* a-SiO2 with an OH site density of 4.1 sites/nm², reaction O-H* + RuCp2 → O-Ru(C5H5)* + CpH (RuCp2 = bis(cyclopentadienyl)ruthenium) at a full inhibitor layer of butylphosphonic acid (bound by BuPO3H2 + OH* → PC4H10O3* + H2O; 3.4 per nm²), less one molecule per cell,, surface cell area 1.45 nm²: optB88-vdW//r²SCAN+rVV10 (remark: not checked against measurements; one patch of a glass that a learned potential made; the slab has a lower form) ΔE_rxn (separated reactants → adsorbed products) 0.31 eV
* surface reaction RuF(ads) → Ru(ads) + F(ads) on Al-terminated RuAl(100): r²SCAN+rVV10//rev-vdW-DF2 (remark: this method puts whole depositions too far uphill) reaction energy for separately adsorbed reactants and products -0.74 eV
* clean silicon (100) surface with buckled Si-Si dimers and p(2×2) periodicity, etch step Cl2(g) → 2 Cl (each on 1 Si) (Cl2 breaking its Cl-Cl bond), 1.18 nm² supercell: HSE06-D3(BJ)//r²SCAN+rVV10 (remark: not checked against measurements) ΔE_rxn (separated reactants → product) -5.26 eV, energy of reaction at the most stable site found, referenced to the separated reactants -5.40 eV
* surface reaction Al(Me-amd)Cl(ads) → Al(Me-amd)(ads) + Cl(ads) on NiAl(110) with mixed Al/Ni termination, Me-amd: N,N'-dimethylacetamidinate: r²SCAN+rVV10//rev-vdW-DF2 (remark: this method puts whole depositions too far uphill) reaction energy for separately adsorbed reactants and products 0.46 eV
* dissociation of adsorbed SiHCl2 into adsorbed SiCl2 and H on Rh(211): RPBE//rev-vdW-DF2 (remark: not checked against measurements) reaction energy for separately adsorbed reactants and products -0.75 eV
* clean (110) surface of tungsten, reaction Si2Cl6 → Si2Cl5* + Cl* at a full inhibitor layer of butanethiol (bound by BuSH → C4H9* + S* + ½ H2; 2.7 per nm²), surface cell area 1.48 nm²: r²SCAN+rVV10 (remark: not checked against measurements) ΔE_rxn (separated reactants → adsorbed products) -0.25 eV
* non-crystalline Si3N4 with 4.3 surface NH2 and 4.3 surface NH per square nanometer, reaction N-[C2H6ClSi]* + HfCl4 → N-HfCl3* + [C2H6ClSi]Cl at a full inhibitor layer of dichlorodimethylsilane (bound by SiMe2Cl2 + H* → SiC2H6Cl* + HCl; 2.6 per nm²), less one molecule per cell,, surface cell area 1.16 nm²: ωB97M-V//r²SCAN+rVV10 (remark: not checked against measurements; its edge-sharing tetrahedra may be unusually reactive; one patch of a glass that a learned potential made; the slab has a lower form) reaction energy including product desorption, relative to the separated reactants 0.43 eV
* dissociation of adsorbed CH3C(O)NCH2 into adsorbed CH3C(O)NCH and H on Cu(111): r²SCAN+rVV10//rev-vdW-DF2 (remark: not checked against measurements) reaction energy for separately adsorbed reactants and products 0.66 eV